First-principles data

compound, system, theory, remark, energy relative to Ab Bc stacking [meV per unit cell], distance from the top atomic plane of the lower layer to the bottom atomic plane of the upper layer [Å]
parallel bilayer of BN in Ab Ab stacking, "biaxial strain of +4%, stacking sequence read from the bottom up, capital letters denote anions", LDA, not checked against measurements, 31.22, 3.621